ZrTc (111) [Pm-3m]
functional: r2SCAN
surface energy: 2.51 J/m2

cubic antiperovskite Mg3SbN (110)
functional: r2SCAN
surface energy: 1.08 J/m2

LiGaGeSiN4 [Pc], (230) surface
functional: r2SCAN
remark: may be polar
surface energy: 2.13 J/m2

Ba4TiAs4 [P-43n], (100) surface
functional: r2SCAN
surface energy: 0.66 J/m2

Si3B22C4 (10-1) [P1]
functional: r2SCAN
remark: may be polar
surface energy: 2.71 J/m2

InCr2W2O3F9 [R32], (0001) surface
functional: r²SCAN+U
remark: may be polar
surface energy: 1.11 J/m2

Mn3Rh4Ge (21-31) [R-3m]
functional: r2SCAN
surface energy: 1.86 J/m2

BiI2F (01-11) [P-3m1]
functional: r²SCAN+rVV10
remark: may be polar
surface energy: 0.38 J/m2

Li4Cu9AlAs2Cl2 (001) [P4mm]
functional: r2SCAN
surface energy: 0.21 J/m2

Heusler Co2FeIn (100) [Fm-3m]
functional: r2SCAN
surface energy: 1.36 J/m2

delta1-MoN (30-31)
functional: r2SCAN
surface energy: 1.84 J/m2

LiHg2InS4 (110) [I-4]
functional: r²SCAN+rVV10
surface energy: 0.56 J/m2

NbVS6 [Pm], (10-2) surface
functional: r²SCAN+rVV10
remark: may be polar
surface energy: 0.32 J/m2

Ti2MnC2H (112) [P4/nmm]
functional: r2SCAN
surface energy: 1.73 J/m2

Ba5Bi2O2 [P4/mmm], (201) surface
functional: r²SCAN+rVV10
remark: may be polar
surface energy: 0.65 J/m2

Zr2Nb6Fe11 (11-23) [P-6m2]
functional: r2SCAN
surface energy: 2.53 J/m2

Ag2SeO3 (011) [P21/c]
functional: r²SCAN+rVV10
surface energy: 0.47 J/m2

Sr2AlRuO6 (110) [Fm-3m]
functional: r2SCAN
surface energy: 1.49 J/m2

NaFeAs [P4/nmm], (001) surface
functional: r2SCAN
surface energy: 0.28 J/m2

Pd6VSe2S6 [R3], (11-20) surface
functional: r2SCAN
remark: may be polar
surface energy: 0.71 J/m2

CoNi6Ga (201) [P4/mmm]
functional: r2SCAN
surface energy: 1.97 J/m2

C2SO4F4 (20-1) [P21/c]
functional: r²SCAN+rVV10
surface energy: 0.12 J/m2

ScFeGe (10-10) [P-62m]
functional: r2SCAN
surface energy: 1.73 J/m2

tetragonal davemaoite (CaSiO3), (112) surface
functional: r2SCAN
remark: may be polar
surface energy: 4.40 J/m2

Hf2Nb2Mn6GaAl (0001) [R3m]
functional: r2SCAN
surface energy: 2.01 J/m2

La2FeTiPN3 (001) [P4/nmm]
functional: r2SCAN
remark: may be polar
surface energy: 1.40 J/m2

Ti4MnAl3 [P4/mmm], (301) surface
functional: PBEsol
surface energy: 2.01 J/m2

MnAlN2 [I-42d], (112) surface
functional: r2SCAN
surface energy: 1.63 J/m2

Ti2N2S [P-3m1], (01-12) surface
functional: r2SCAN
surface energy: 0.85 J/m2

FeCr3O8 (332) [Cmmm]
functional: r2SCAN
surface energy: 0.82 J/m2

Cs4ON10 (111) [C2]
functional: r²SCAN+rVV10
remark: perhaps lowered by a distortion
surface energy: 0.28 J/m2

Na2Mg(SO3)2·2H2O (011) [P-1]
functional: r²SCAN+rVV10
surface energy: 0.43 J/m2